Simulation summary

compound, symmetry, case, functional, result
alpha-quartz SiO2, P3221, "Ge on Si's site next to N on O's site, charge +1, C1 symmetry, atom: the defect's N, with 1 Si and 1 Ge as neighbours", r²SCAN, highest single-atom vibrational wavenumber with all other atoms frozen 780 cm⁻¹; Einstein wavenumber along the intermediate principal axis (all other atoms fixed) 337 cm⁻¹; Einstein wavenumber along the softest principal axis (all other atoms fixed) 274 cm⁻¹
4H-silicon carbide, P63mc, "Si_i, 4H polytype, charge +2, C3v symmetry, atom: the defect's Si, with 3 C and 6 Si as neighbours", r²SCAN, highest single-atom vibrational wavenumber with all other atoms frozen 534 cm⁻¹; Einstein wavenumber along the intermediate principal axis (all other atoms fixed) 534 cm⁻¹; Einstein wavenumber along the softest principal axis (all other atoms fixed) 478 cm⁻¹
beta-Ga2O3, C2/m, "N on O's site next to N on O's site, charge 0, at a 3-fold site of O, C2h symmetry, atom: the other of the defect's two N, with 1 N and 3 Ga as neighbours", HSE06 at r²SCAN's lattice, highest single-atom vibrational wavenumber with all other atoms frozen 673 cm⁻¹
β-silicon nitride, P63/m, "P_Si, charge +1, Cs symmetry, atom: the defect's P, with 4 N as neighbours", RPBE at r²SCAN's lattice, highest single-atom vibrational wavenumber with all other atoms frozen 633 cm⁻¹